r2SCAN molecular dynamics predicts that the recoil ejection of F from the surface of initially bare Ru(0001), then modified (added F: 1.3 per nm²) (kick along the outward normal to the F atom, which has 3 F-Ru bonds to the surface and is outermost, 0.76 nm² cell at 0 K, one trajectory after a recoil of 4.323 eV) (remark: the fragment may still share charge with the slab where its flight was stopped) has a normal kinetic energy of the F atom at 8.32 fs of 3.54 eV, a normal kinetic energy of the F atom at 18.07 fs of 2.39 eV, a normal kinetic energy of the F atom at 27.94 fs of 1.64 eV, a normal kinetic energy of the F atom at 42.37 fs of 1.14 eV and a normal kinetic energy of the F atom at 58.95 fs of 0.96 eV.
r2SCAN molecular dynamics gives the recoil ejection of F from the surface of initially clean Mo(110) with 7.2 F atoms added per nm² (kick along the outward normal to the F atom, which has 3 F-Mo bonds to the surface and is outermost, 0.84 nm² cell at 0 K, one trajectory after a recoil of 5.733 eV) (remark: may be off, as the trajectory didn't conserve energy well; the fragment may still share charge with the slab where its flight was stopped) a normal kinetic energy of the F atom at 7.24 fs of 4.86 eV, a normal kinetic energy of the F atom at 15.45 fs of 3.49 eV, a normal kinetic energy of the F atom at 23.52 fs of 2.50 eV and a normal kinetic energy of the F atom at 35.17 fs of 1.81 eV.